According to r²SCAN, a neutral Ga vacancy (7-fold site) in Y3Cu2Ga7 (C2/m) (36-atom cell) has a mean outward shift of the defect site's first shell of neighbours of -0.107 Å and a largest shift of a host atom of 0.172 Å. At the GGA-PBEsol level, Y4AgSeS2 (P2/m) shows a density of states within about 0.4 eV of the Fermi level of 0.521 states/eV per atom. At the LDA level, the (11-20) surface of AgCu3Ni2Sn2 (R-3m) (4.3 Å film) (remark: doubtful) shows a density of states within about 0.2 eV of the Fermi level of 0.515 states/eV per atom. At the HSE06+D3 level, a nanosheet of triclinic Sb2S3 (P-1) (2 ML) shows a computed smallest direct gap of 3.140 eV and a hole mass (harmonic mean over directions) of 1.830 m_e. In the lab, bulk Sb2S3 (Pnma) shows a smallest direct gap of 1.72 eV (single crystal, optical absorption).